monoclinic HfO2 (P21/c), vanadium (V, which isn't a vacancy) on Hf's site, charge -2, spin 3/2, about C1 symmetry, nucleus: O with 2 Hf at 1.99 to 2.01 Å and 1 V at 2.09 Å, 2.09 Å from the atom with the most spin by r2SCAN on HSE06 geometries -> quadrupole coupling eQVzz/h of ¹⁷O -0.48 MHz, net spin on the atom (in its Voronoi cell) 0.034 electrons